Simulation summary

According to DFT-r2SCAN, the diiron phosphide (001) surface (Pnma, orthorhombic) (12.9 Å film) (remark: doubtful) has an E_vac − E_F of 4.40 eV. At the OFR2 level, AlPd₅Nb (P4/mmm, tetragonal) shows a density of states within about 0.4 eV of the Fermi energy of 0.485 states/eV per atom. According to DFT (LDA), P_Bi (site 2 of 2) in barium bismuth oxide (R3, rhombohedral) (1 in 8) (remark: doubtful: it includes the strain energy of another functional's geometry) has a substitution energy of -3.44 eV. At the DFT-PBEsol level, a two-dimensional (2D) nanosheet of antimony(III) sulfide shows a theoretical widest DOS gap near the Fermi level E_F of 1.118 eV and a theoretical highest occupied to lowest unoccupied eigenvalue gap of 1.118 eV. At the DFT-PBEsol level, the GaSn₂CuO₄ (100) surface (C2/m, monoclinic) (11.3 Å film) shows a γ_surf of 0.31 J m-2. At the DFT-PBEsol level, AlGaSbAs (P1, triclinic) shows a volume of 25.8 Å^3/atom. According to MACE-MPA-0 (machine-learned potential), the Nb₂Zr₂C₃ (112̄0) surface (R3̄m, rhombohedral) (4.8 Å film) has a γ_surf of 2.53 J m-2. According to r²SCAN+D3(BJ), BiAt (C2/m, monoclinic) has an a-axis lattice constant of 15.19 Å, a b-axis lattice constant of 4.419 Å and a c-axis length of 10.81 Å.